{"compound": "a-SiO2 slab with 4.1 surface OH per nm²", "system": "reaction O-H* + RuO4 → O-RuO3(OH)* at a full inhibitor layer of CF3COOH (bound by CF3COOH + OH* → C2O2F3* + H2O; 3.4 per nm²), less one molecule per cell,, surface cell area 1.45 nm²", "method": "r2SCAN+rVV10", "remark": "one patch of a glass that a learned potential made; the slab has a lower form", "Bader partial charge on the reacting H atom in the transition-state structure [e]": 0.65, "Bader partial charge on the reacting Ru atom in the transition-state structure [e]": 2.45}
{"compound": "(-111) surface of monoclinic HfO2, bare at first, after ligand exchange of 6.9 O per nm² at a ratio of 2 Cl per O", "system": "reaction O(surface) + 2 HCl(g) → 2 Cl(surface) + H2O(g), 1.31 nm² supercell", "method": "rev-vdW-DF2//r2SCAN+rVV10", "remark": "not checked against measurements; a rebuilt layer, which a real surface needn't reach", "avg. reaction energy, zero to current coverage [eV]": -0.67, "mean ΔE_rxn from 5.3 nm⁻² up to this coverage [eV]": 0.27}
{"compound": "gas-phase reaction Bi(NHtBu)3 → Bi(NH2)(NHtBu)2 + Me2C=CH2", "method": "transition-state theory on ωB97M-V//PBE0-D3(BJ)", "remark": "not checked against measurements", "log10 of the high-pressure-limit rate constant in s⁻¹ at 200 °C": -16.4, "log10 of the high-pressure-limit rate constant in s⁻¹ at 300 °C": -11.1, "log10 of the high-pressure-limit rate constant in s⁻¹ at 400 °C": -7.4}
{"compound": "Y-doped wurtzite Al0.75Sc0.25N with Y on 8.33% of cation sites", "system": "fully relaxed Al32Sc12Y4N48 supercell, one special quasi-random structure", "method": "DFT (LDA)", "remark": "the same calculation in HSE06 missed its lab check", "calculated electronic band gap (counting any defect levels) [eV]": 3.13}